First-principles data

When NaCaAs in F-43m (wavelength: 2090) is calculated with at 2090 nm, r2SCAN carried to HSE06's gap by Miller's rule, the max. d_eff (phase-matched, λ = 2090 nm) is 0.00 pm/V, the nonlinear optical figure of merit d²/n³ for phase matching at 2090 nm is 0.00 pm²/V², the Kurtz–Perry effective NLO coefficient d_KP at a fundamental wavelength of 2090 nm is 1.63 pm/V and the d_max at 2090 nm for E(2ω) ∥ E(ω) is 2.23 pm/V.